Simulation summary

Experimentally, unstrained SiC (6H, P63mc) has a hole mass of 1 m_e (single overall value). With WC, we obtain for 2H-SiC (P63mc) (-2.25% uniaxial strain along [11-20]) a direction-averaged hole mass mh (harmonic mean) of 0.690 m0.
With DFT-PBEsol, we obtain for HfSi₂O₆ (C222, #21) (+3.6% shear strain between [100] and [001]) (remark: doubtful) a direction-averaged hole mass mh (harmonic mean) of 1.905 m0.
With DFT-PBE, we obtain for CdZn3S2Se2 (P3m1) a direction-averaged hole mass mh (harmonic mean) of 0.334 m0, a Hill shear modulus of 24.49 GPa, a Hill Young's modulus EH of 64.30 GPa, a second-order elastic constant C11 of 89.37 GPa and a second-order elastic constant C12 of 41.87 GPa.
Calculations on Be₂Zn₃S₄Se (R3m, #160) with DFT-PBEsol yield a direction-averaged hole mass mh (harmonic mean) of 0.474 m0.
Calculations on GeBi₂S₂Te₂ (R3m, #160) with rVV10 yield a direction-averaged hole mass mh (harmonic mean) of 0.510 m0.
In the lab, GaAs (F-43m) shows a hole mass of 0.5 m_e (298 K). With DFT-PBEsol, we obtain for GaAs a direction-averaged hole mass mh (harmonic mean) of 0.067 m0.
Calculations on KMgSb (P4/nmm, #129) (-4.5% biaxial strain in the (001) plane, other dimensions held) with DFT-PBEsol yield a direction-averaged hole mass mh (harmonic mean) of 0.455 m0.
Calculations on In₄Se₃S (P6̄m2, #187) with PBE+D3(BJ) yield a direction-averaged hole mass mh (harmonic mean) of 0.126 m0.
Calculations on ScInN₂ (Pmmn, #59) with DFT-PBE yield a direction-averaged hole mass mh (harmonic mean) of 0.582 m0.
Calculations on ZnGa₂Se₂Te₂ (C2, #5) with DFT-PBEsol yield a direction-averaged hole mass mh (harmonic mean) of 0.194 m0.
Calculations on GeSi₃ (P3m1, #156) (+2.4% biaxial strain in the (0001) plane) with DFT-PBEsol (remark: doubtful: the gap is so narrow that the bands may be inverted) yield a direction-averaged hole mass mh (harmonic mean) of 0.175 m0.
Calculations on Ag3Cu5O4 (Cm) (+0.8% uniaxial strain along [001]) with DFT-PBEsol yield a direction-averaged hole mass mh (harmonic mean) of 0.514 m0, an E_strain of 0.053 meV/atom and a σ_uniaxial (tensile > 0) of 0.157 GPa.
With PBE+D3, we obtain for Na₂Li₂OSe (R3m, #160) (remark: doubtful) a direction-averaged hole mass mh (harmonic mean) of 0.663 m0.
With LAK, we obtain for Ba₃Ti₂SnO₉ (Cmmm, #65) (at 10 GPa) (remark: doubtful) a direction-averaged hole mass mh (harmonic mean) of 1.239 m0.
With DFT-PBE, we obtain for Ag₅Ti₂F₁₃ (C2/m, #12) (+0.5% biaxial strain in the (001) plane) (remark: doubtful) a direction-averaged hole mass mh (harmonic mean) of 4.771 m0.
Calculations on ScNbO₄ (P4̄m2, #115) (at 6 GPa) with DFT (LDA) yield a direction-averaged hole mass mh (harmonic mean) of 1.163 m0.
Calculations on In₂GaScN₄ (Pm, #6) (on the lattice of In2GaAlN4) with DFT (LDA) yield a direction-averaged hole mass mh (harmonic mean) of 0.431 m0.
With rev-vdW-DF2, we obtain for Ge₂Si (I4̄m2, #119) (-1% biaxial strain in the (110) plane) a direction-averaged hole mass mh (harmonic mean) of 0.096 m0, an E_strain of 1.935 meV/atom and an average in-plane normal stress (+ tensile, − compressive) of -1.388 GPa.
With DFT-PBEsol, we obtain for AgLiClBr (P3m1, #156) a direction-averaged hole mass mh (harmonic mean) of 1.230 m0.
Calculations on NaHNb₂O₆ (R3, #146) with DFT-PBEsol yield a direction-averaged hole mass mh (harmonic mean) of 2.605 m0.
Calculations on SiGe3O8 (Immm) (at 3 GPa) with DFT-PBEsol yield a direction-averaged hole mass mh (harmonic mean) of 1.230 m0.
Calculations on SnSi₄C₅ (I4̄m2, #119) with GFN1-xTB (tight binding) yield a direction-averaged hole mass mh (harmonic mean) of 0.787 m0, a Hill shear modulus of 119.7 GPa, a Hill Young's modulus EH of 298.4 GPa, a second-order elastic constant C11 of 409.0 GPa and a second-order elastic constant C12 of 57.38 GPa.
With WC, we obtain for ScBN2 (P3m1) a direction-averaged hole mass mh (harmonic mean) of 1.005 m0.
Calculations on an isolated sheet of W₂Se₃Te (+1.6% biaxial strain in its plane) with WC yield a direction-averaged hole mass mh (harmonic mean) of 0.434 m0.
With DFT (LDA), we obtain for CsSb₂Se₄ (P1̄, #2) (+3% biaxial strain in the (001) plane) a direction-averaged hole mass mh (harmonic mean) of 0.731 m0.
With GLLB-SC, we obtain for BeCd₃S₂Se₂ (P3m1, #156) a direction-averaged hole mass mh (harmonic mean) of 0.443 m0.
Calculations on Hf₃ZrO₈ (P4̄m2, #115) (+1% biaxial strain in the (100) plane) with DFT (r2SCAN) yield a direction-averaged hole mass mh (harmonic mean) of 1.260 m0, an E_strain of 1.808 meV/atom and an average in-plane normal stress (+ tensile, − compressive) of 2.858 GPa.
With DFT-PBEsol, we obtain for Al₃PAs₂ (I4̄m2, #119) a direction-averaged hole mass mh (harmonic mean) of 0.267 m0.
With TPSS, we obtain for InAlO3 (R32) (remark: doubtful) a direction-averaged hole mass mh (harmonic mean) of 1.820 m0.
Calculations on Li₂SrGeS₄ (I4̄2m, #121) (-1.6% biaxial strain in the (001) plane) with GLLB-SC yield a direction-averaged hole mass mh (harmonic mean) of 0.871 m0.
Calculations on SnGeS₄ (P3̄m1, #164) with rev-vdW-DF2 yield a direction-averaged hole mass mh (harmonic mean) of 0.916 m0.
With DFT (r2SCAN), we obtain for In₂AlAs₃ (Pm, #6) a direction-averaged hole mass mh (harmonic mean) of 0.126 m0.